Simulation summary

Compound  Case  Theory  Ir–Cl distance (bond broken in the reaction) [Å]  MBO of the Ir–Cl bond that breaks in the reaction  Al–C distance (bond broken in the reaction) [Å]  MBO of the Al–C bond that breaks in the reaction  Ir-C internuclear distance for the bond formed in going from reactants to products [Å]  Mayer bond index of the Ir-C bond that the reaction creates
reactant complex (RC) for the ligand-exchange reaction IrCl(CO)$_3$ + Al(C$_2$H$_5$)$_3$ → Ir(C$_2$H$_5$)(CO)$_3$ + Al(C$_2$H$_5$)$_2$Cl in the gas phase  2S+1 = 1  ωB97X-D3(BJ)  2.36  0.57  1.98  1.02  3.64  0.00